Calculations on the band of the torsion of OH bonded to Hf (one mode per cell) at the reacting site after the step Hf-O-H* + SiH3(NiPr2) → Hf-O-SiH3* + HNiPr2 (earlier: HfCl4 binds at O-H and loses Cl as HCl, then H2O replaces the grafted group's Cl with OH, releasing HCl (three times)) on α-cristobalite SiO₂(101) with a single-silanol density of 4.9 nm⁻² (A_cell = 1.6 nm²) with DFT (PBEsol) (remark: such values missed their lab check in r2SCAN+rVV10; the product may have lower forms; less sure, as it couples to atoms that were held) yield a harm. freq. of 415 cm-1.

Calculations on a substitutional Te dopant next to C at an interstitial site in c-Si (charge +2, C1 symmetry, local vibrational mode: the 3rd highest of 5, mostly of atoms other than the defect's C) with PBEsol at r²SCAN's lattice yield a harmonic vibrational frequency (64-site supercell, single k-point) of 546 cm-1.